We ran a collision-limit estimate on ωB97M-V//PBE0-D3(BJ) with Lindemann falloff on the gas-phase reaction CH3NHCHCH2 → CH2CHNH + CH3 (remark: not checked against measurements) and found that its log10 of an upper bound on the rate constant in s⁻¹ (300 °C, in 100 Pa of N2) is -9.2. When the gas-phase reaction MoOI3 → MoI3 + O is calculated with a collision-limit estimate on ωB97M-V//PBE0-D3(BJ) with Lindemann falloff (remark: not checked against measurements), the log10 of an upper bound on the rate constant in s⁻¹ (300 °C, in 100 Pa of N2) is -35.6. We ran a collision-limit estimate on ωB97M-V//PBE0-D3(BJ) with Lindemann falloff on the gas-phase reaction PhEt → cyclo[C(CH2)CHCHCHCHCH] + CH3 (PhEt: ethylbenzene) (remark: not checked against measurements) and found that its log10 of an upper bound on the rate constant in s⁻¹ (300 °C, in 100 Pa of N2) is -11.3. We ran a collision-limit estimate on PBE0-D3(BJ) with Lindemann falloff on the gas-phase reaction Ru(acac)2(CO)2 → Ru(acac)(CO)2 + acac (acac: acetylacetonate) (remark: not checked against measurements) and found that its log10 of an upper bound on the rate constant in s⁻¹ (300 °C, in 100 Pa of N2) is -5.2. When the gas-phase reaction cyclo[C(CH2CH3)CH2CH2CH2CH] → cyclo[C(CH2CH3)CH2CH2CHCH] + H is calculated with a collision-limit estimate on r²SCAN-D4//PBE0-D3(BJ) with Lindemann falloff (remark: not checked against measurements), the log10 of an upper bound on the rate constant in s⁻¹ (300 °C, in 100 Pa of N2) is -12.6. When the gas-phase reaction Al(Me-amd)Cl2 → Al(CH3NC(CH3)NCH2)Cl2 + H (Me-amd: N,N'-dimethylacetamidinate) is calculated with a collision-limit estimate on PBE0-D3(BJ) with Lindemann falloff (remark: not checked against measurements), the log10 of an upper bound on the rate constant in s⁻¹ (300 °C, in 100 Pa of N2) is -15.8. When the gas-phase reaction CF3CHCHC(CF3)O → CF3CHCHCO + CF3 is calculated with a collision-limit estimate on ωB97M(2)//PBE0-D3(BJ) with Lindemann falloff (remark: not checked against measurements), the log10 of an upper bound on the rate constant in s⁻¹ (300 °C, in 100 Pa of N2) is -10.0. We ran a collision-limit estimate on PBE0-D3(BJ) with Lindemann falloff on the gas-phase reaction Rh(EtCp)(chd) → Rh(chd) + EtCp (chd: 1,3-cyclohexadiene) (remark: not checked against measurements; a structure keeps a stray imaginary mode) and found that its log10 of an upper bound on the rate constant in s⁻¹ (300 °C, in 100 Pa of N2) is -18.1.